Simulation summary

[HSE06 with spin-orbit coupling] I1 In1 O6 Zn1 (#102): offset of the lowest direct bandgap above the fundamental bandgap (HSE06 hybrid functional with spin–orbit interaction) = 0.00 eV, Eg(HSE06) − Eg(HSE06+SOC) = -0.01 eV
[HSE06 with spin-orbit coupling] Bi1 O2 Tl1 (#15): offset of the lowest direct bandgap above the fundamental bandgap (HSE06 hybrid functional with spin–orbit interaction) = 1.01 eV, Eg(HSE06) − Eg(HSE06+SOC) = 0.06 eV
[HSE06 with spin-orbit coupling] B2 P3 Re1 Si1 (#186): offset of the lowest direct bandgap above the fundamental bandgap (HSE06 hybrid functional with spin–orbit interaction) = 0.15 eV, Eg(HSE06) − Eg(HSE06+SOC) = 0.05 eV
[HSE06 with spin-orbit coupling] As1 Ni1 Sc1 (#216): offset of the lowest direct bandgap above the fundamental bandgap (HSE06 hybrid functional with spin–orbit interaction) = 0.93 eV, Eg(HSE06) − Eg(HSE06+SOC) = 0.03 eV